Calculated properties

We ran PET-OMat-S (machine-learned potential) on AuPd$_4$ intermetallic (I4/mmm) and found that its volume is 15.8 Å³ per atom.